Simulation summary

When cubic AuPbSb (F-43m) is calculated with r²SCAN, the density is 10.59 g/cm3, the avg. NN distance rNN is 2.992 Å, the a is 6.909 Å and the mean distance d_avg of the 4 nearest atoms from the Pb site is 2.992 Å.
When monoclinic K3RbAu2Sb2 (Pm) is calculated with GGA-PBEsol, the density is 5.182 g/cm3, the avg. NN distance rNN is 3.100 Å, the a is 6.447 Å, the b is 6.487 Å, the cell length c is 6.727 Å and the β angle of the conventional unit cell is 106.8 °.
When tetragonal Sr2CoAuC (P4/mmm) is calculated with r²SCAN, the density is 6.811 g/cm3, the avg. NN distance rNN is 2.472 Å, the a is 5.470 Å, the cell length c is 3.610 Å and the mean distance d_avg of the 2 nearest atoms from the C site is 1.805 Å.
We ran GGA-PBEsol on orthorhombic In2AlN3 (Fmm2) and found that its density is 7.171 g/cm3, its avg. NN distance rNN is 2.058 Å, its a is 4.454 Å, its b is 13.18 Å, its cell length c is 4.714 Å and its d_avg (N site to first-shell neighbours) is 2.415 Å.
When C40 VSi2 (P6222) is calculated with r²SCAN, the density is 4.746 g/cm3, the avg. NN distance rNN is 2.472 Å, the a is 4.532 Å, the cell length c is 6.322 Å and the mean distance d_avg of the 10 nearest atoms from the V site is 2.565 Å. When VSi2 (P6222) is measured, the density is 4.7 g/cm³ (hexagonal) and a = 4.572 Å (hexagonal).
When L21 TiRu2Sn is calculated with r²SCAN, the density is 9.985 g/cm3, the avg. NN distance rNN is 2.711 Å, the a is 6.260 Å and the mean distance d_avg of the 8 nearest atoms from the Ti site is 2.711 Å.
We ran r²SCAN on Ga3Al2P2Sb3 (R3m) and found that its density is 4.527 g/cm3, its avg. NN distance rNN is 2.482 Å, its a is 4.147 Å, its cell length c is 51.02 Å and its mean distance d_avg of the 4 nearest atoms from the Sb site is 2.605 Å.
We ran r²SCAN on tetragonal Sc2PdSi2 (P4/mbm) and found that its density is 4.958 g/cm3, its avg. NN distance rNN is 2.558 Å, its a is 6.363 Å, its cell length c is 4.177 Å and its mean distance d_avg of the 4 nearest atoms from the Pd site is 2.477 Å.
When tetragonal KSr2NSe (P4/mmm) is calculated with r²SCAN, the density is 3.763 g/cm3, the avg. NN distance rNN is 2.770 Å, the a is 5.090 Å, the cell length c is 5.235 Å and the mean distance d_avg of the 2 nearest atoms from the K site is 2.617 Å.
When MgSc2Zn (Fm-3m) is calculated with r²SCAN, the density is 3.630 g/cm3, the avg. NN distance rNN is 2.988 Å, the a is 6.901 Å and the mean distance d_avg of the 8 nearest atoms from the Zn site is 2.988 Å.
When tetragonal ScSbS (P4/nmm) is calculated with r²SCAN, the density is 4.846 g/cm3, the avg. NN distance rNN is 2.696 Å, the a is 3.718 Å, the cell length c is 9.857 Å and the mean distance d_avg of the 5 nearest atoms from the S site is 2.621 Å.
When tetragonal TiSi3O8 (P-4) is calculated with HSE, the density is 2.062 g/cm3, the avg. NN distance rNN is 1.628 Å, the a is 5.230 Å, the cell length c is 7.656 Å and the mean distance d_avg of the 4 nearest atoms from the Ti site is 1.785 Å.
When La2AlNiO6 (C2/m) is calculated with r²SCAN, the density is 6.825 g/cm3, the avg. NN distance rNN is 1.988 Å, the a is 9.415 Å, the b is 5.328 Å, the cell length c is 5.371 Å and the β angle of the conventional unit cell is 123.9 °.
We ran r²SCAN on rhombohedral Ti3N4 (R-3m) and found that its density is 4.781 g/cm3, its avg. NN distance rNN is 1.992 Å, its a is 3.156 Å, its cell length c is 24.11 Å and its d_avg (Ti site to first-shell neighbours) is 2.036 Å.
We ran r²SCAN on monoclinic Cu3AlNi2O6 (C2/m) and found that its density is 5.855 g/cm3, its avg. NN distance rNN is 1.843 Å, its a is 5.036 Å, its b is 8.629 Å, its cell length c is 5.858 Å and its β angle of the conventional unit cell is 106.2 °.
We ran r²SCAN on tetragonal CoAl5 (P4/mmm) and found that its density is 3.716 g/cm3, its avg. NN distance rNN is 2.604 Å, its a is 2.760 Å, its cell length c is 11.37 Å and its mean distance d_avg of the 12 nearest atoms from the Co site is 2.552 Å.